{"formula": "zinc-blende GeSi", "case": "Sb-for-Ge substitution (SbGe)", "xc": "DD-RSH-CAM + a hydrogenic model with r2SCAN's band mass", "remark": "this method missed its lab check", "charge-state transition level (+/0) referenced to the VBM [eV]": 0.99, "charge-state transition level (+/0) under the CBM [eV]": 0.02}
{"formula": "Heusler InNi2Ti", "case": "cell and coordinates from the r²SCAN meta-GGA", "xc": "PBEsol + Boltzmann transport with a constant relaxation time", "remark": "the same calculation in r2SCAN missed its lab check on Hall coefficients for a constant mean free path; the lattice has imaginary phonons at 295 K in one or more functionals; the mean Hall coefficient's sign depends on the scattering that is assumed", "ordinary Hall effect (OHE) coefficient at 295 K (weak field, negative for electrons) [×10⁻¹⁰ m³/C]": 0.356}
{"formula": "AsGa", "case": "H at an interstitial site (H_i), charge 0, spin 1/2, about C3v symmetry, nucleus: H with 1 Ga at 1.68 Å and 1 As at 1.71 Å, part of the defect, 1.71 Å from the atom with the most spin", "xc": "HSE06", "remark": "this charge is never the stable one", "¹H isotropic hyperfine coupling constant [MHz]": 6.64, "¹H dipolar hyperfine coupling T (A∥ = a_iso + 2T) [MHz]": 17.2, "N↑ − N↓ in the atom's Voronoi cell [electrons]": 0.145, "s-projected spin magnetization within the atom's PAW sphere [electrons]": 0.002, "atomic p spin population ρ_p (PAW sphere) [electrons]": 0.010}
{"formula": "amorphous InGaZnO4 of low density (5.24 g/cm³)", "case": "O atom (bonded to 1 Ga and 2 Zn at 1.80 to 1.94 Å), defect-free, quenched sample 8", "xc": "r2SCAN with semicore states", "remark": "such values missed their lab check; a learned potential made the glass", "nuclear quadrupole coupling constant C_Q of ¹⁷O [MHz]": 4.81}